1. amorphous SiO2 with 4.1 OH per nm², reaction O-H* + MoF6 → O-MoF5* + HF at a full inhibitor layer of butylphosphonic acid (bound by BuPO3H2 + OH* → PC4H10O3* + H2O; 3.4 per nm²), 1.45 nm² cell: r2SCAN+rVV10 (remark: one patch of a glass that a learned potential made; the slab has a lower form) interatomic distance between the reacting hydrogen and fluorine atoms at the transition state 1.18 Å, interatomic distance between the reacting molybdenum and oxygen atoms at the transition state 2.34 Å, interatomic distance between the reacting oxygen and hydrogen atoms at the transition state 1.16 Å, interatomic distance between the reacting molybdenum and fluorine atoms at the transition state 2.14 Å